- hafnium tantalum carbide Hf2Ta3C5 [R-3m], -1% strain applied along the [1-100] axis: revTPSS density of states within about 0.2 eV of the Fermi level 0.248 states/eV per atom
- tantalum niobium tungsten carbide Ta2NbWC4 [P-6m2], (0001) in-plane biaxial strain of -3%, no out-of-plane cell relaxation: r2SCAN density of states within about 0.2 eV of the Fermi level 0.577 states/eV per atom, energy relative to the unstrained cell 51.31 meV/atom, mean in-plane stress, positive in tension -25.86 GPa
- tungsten: rVV10 density of states within about 0.2 eV of the Fermi level 0.442 states/eV per atom, mean Fermi velocity 7.826 10⁵ m/s
- zirconium tantalum niobium nitride Zr2TaNbN4 [P-6m2]: PBE density of states within about 0.2 eV of the Fermi level 0.394 states/eV per atom, shear modulus (Hill average) 157.8 GPa, Young's modulus (Hill average) 399.0 GPa, elastic constant C11 516.9 GPa, elastic constant C12 174.6 GPa, elastic constant C13 148.8 GPa
- Ir2Ni intermetallic [P-3m1]: WC density of states within about 0.2 eV of the Fermi level 1.318 states/eV per atom, mean Fermi velocity 3.893 10⁵ m/s
- InNSi2 [P63/mmc]: PBE (remark: doubtful) density of states within about 0.2 eV of the Fermi level 0.270 states/eV per atom
- HfZr2MoC2N2 [Cm], +2.25% biaxial strain in the (001) plane: r2SCAN density of states within about 0.2 eV of the Fermi level 0.442 states/eV per atom, energy relative to the unstrained cell 14.87 meV/atom, mean in-plane stress, positive in tension 8.054 GPa
- Co3Ni4Cu3 intermetallic [P3m1], under biaxial strain of -2% in the (0001) plane: r2SCAN density of states within about 0.2 eV of the Fermi level 0.716 states/eV per atom, spin polarisation near the Fermi level -58.30 %, largest spin moment on one atom 2.009 μB, energy relative to the unstrained cell 13.27 meV/atom, mean in-plane stress, positive in tension -10.34 GPa
- silver tin antimonide Ag6SnSb [Pmm2], under biaxial strain of +3% in the (001) plane: PBEsol density of states within about 0.2 eV of the Fermi level 0.261 states/eV per atom, mean in-plane stress, positive in tension 3.033 GPa
- orthorhombic nickel germanide, under biaxial strain of -1% in the (010) plane: WC density of states within about 0.2 eV of the Fermi level 0.317 states/eV per atom
- Pb2BiTaO6 [P4/mmm]: PBE density of states within about 0.2 eV of the Fermi level 0.164 states/eV per atom
- CoPd3Si4 [Pm]: r2SCAN density of states within about 0.2 eV of the Fermi level 0.270 states/eV per atom